Computed values

Crystal  Symmetry  Method  Result
LiAuSe  Fddd  DFT-r2SCAN  avg. Bader vol. (Li) 3.9 Å3; avg. Bader vol. (Au) 28.0 Å3; avg. Bader vol. (Se) 32.7 Å3
Al1 Cu2  I4/mmm, tetragonal  DFT-r2SCAN  avg. Bader vol. (Cu) 14.9 Å3; avg. Bader vol. (Al) 7.2 Å3
Ag1 Au1 Ti1  P4/nmm, tetragonal  DFT-r2SCAN  avg. Bader vol. (Ti) 12.6 Å3; avg. Bader vol. (Ag) 16.7 Å3; avg. Bader vol. (Au) 21.7 Å3
Fe1 Se2 V1  P-4m2, tetragonal  r²SCAN+rVV10  avg. Bader vol. (Fe) 13.3 Å3; avg. Bader vol. (V) 11.2 Å3; avg. Bader vol. (Se) 29.1 Å3